Simulation summary

r2SCAN+U run on LiCuMgCrO₄ (P2/m, monoclinic) finished: bulk modulus = 169 GPa